GaCrO3 [C2/m, No. 12] / HSE06 / magnetization M: 0.00 μ_B/atom
ZnRe2N4 [Pnnm, No. 58] / r²SCAN / mean atomic volume: 10.8 Å^3/atom
Cu24Al7Sn [Fm-3m], (110) surface / r²SCAN / γ_surf: 1.48 J m-2
Mg7Ga8SnSe12S8 [Pc, No. 7] / HSE06+D3 / mean atomic volume: 21.6 Å^3/atom
Zr3C2Bi3 [C2/m] / r²SCAN / calculated band-gap energy: 0.00 eV
Zr9N11 [P2/m, No. 10] / r²SCAN / modulus of rigidity: 103 GPa / modulus of elasticity in tension: 254 GPa
YZrNi2 [Pmn2_1, No. 31], (120) slab, spin-unpolarized / r²SCAN / γ_surf: 1.51 J m-2
RbPtGa2 [R-3m] / r2SCAN+rVV10 / magnetization M: 0.00 μ_B/atom
Sr2ZnSi [P2_1/m, No. 11] / r²SCAN / compression modulus: 35 GPa
Cs5As3O10 [C2, No. 5] / r2SCAN+rVV10 / modulus of rigidity: 11 GPa / modulus of elasticity in tension: 30 GPa
mullite-type Bi2Al4O9 / HSE06 / calculated direct band gap: 4.10 eV
Y3InSe5 [P2_1/m, No. 11], (001) slab / r2SCAN+rVV10 / γ_surf: 0.12 J m-2